Compound	Space group	Case	Method	Result	measured
Ga2AlInSe2S2	No. 156	1:1 superlattice	TPSS	electron effective mass 0.19 electron masses	-
Co4Ni4N	No. 25	2:2 superlattice	GGA-PBEsol	formation energy 0.02 eV per atom	-
NpGa2	No. 191	-	GGA-PBEsol	volume 17.9 Å³ per atom	-
TaVCo2Ni2Si6	No. 6	1:1 superlattice	r²SCAN	mean distance from Ta to its 10 nearest neighbours 2.605 Å; mean distance from V to its 10 nearest neighbours 2.567 Å	-
ordered Mg0.5Cd0.5Te	No. 59	4:4 superlattice	GGA-PBEsol	density of states within about 0.4 eV of the Fermi level 0.355 states/eV per atom	-
TaNbPt2Se6Te2	No. 156	2:2 superlattice	rVV10	volume 24.2 Å³ per atom	-
ordered TaAs0.5P0.5	No. 44	1:1 superlattice	BLYP	calculated band gap 0.00 eV	-
La2CoNi	No. 187	4:4 superlattice	WC	density of states within about 0.4 eV of the Fermi level 0.904 states/eV per atom; spin polarisation near the Fermi level -9.57 %; largest spin moment on one atom 0.628 μB	-
ZrCl2Br2	No. 13	-	rev-vdW-DF2	formation energy -1.83 eV per atom	-
Cr2P	No. 225	-	MGGAC	density of states within about 0.4 eV of the Fermi level 0.718 states/eV per atom; spin polarisation near the Fermi level -24.55 %; largest spin moment on one atom 2.899 μB	-
CuAu-type NiPt	-	-	GGA-PBEsol	calculated band gap 0.00 eV	Pt0.5Ni0.5 (alloy, disordered fcc, Fm-3m): band gap 0 eV (a metal, no gap)
CuInSeS	No. 25	1:1 superlattice	BEEF-vdW	shear modulus (Hill average) 21.66 GPa; Young's modulus (Hill average) 57.34 GPa; highest zone-centre vibration of the computed cell 258.7 cm⁻¹; Poisson's ratio (Hill average) 0.324; longitudinal speed of sound in a polycrystal 4.086 km/s; transverse speed of sound in a polycrystal 2.087 km/s	-